Calculated properties

According to HSE06, interstitial C next to interstitial N in diamond cubic Si (Fd-3m) (in its lowest form at each charge) has a relaxation volume of the defect with charge -1, electron chemical potential at the VBM of 15.5 Å3, a relaxation volume in charge state -1 with the Fermi level at the conduction band minimum of 18.3 Å3, a (dE_f/dε_∥)_min over orientations, (001) biaxial strain, tension positive, q = -1, EF = E_VBM of -223 meV/%, a (dE_f/dε_∥)_max over orientations, (001) biaxial strain, tension positive, q = -1, EF = E_VBM of 89 meV/%, a strain derivative of the defect formation energy for uniaxial stress along [110] (tensile strain positive), charge state -1, EF at the VBM, minimum over defect orientations of -175 meV/% and a max. dE_f/dε over orientations (uniaxial stress ∥ [110], tensile ε > 0, q = -1, EF = E_VBM) of 54 meV/%.